We ran SCAN on Nb2SeS3Br4 in Cm, #8 (remark: doubtful: it includes the strain energy of another functional's geometry) and found that its mixing energy relative to NbSe2Br2 and NbS2Br2 in the C2/m structure is 5.14 meV atom⁻¹.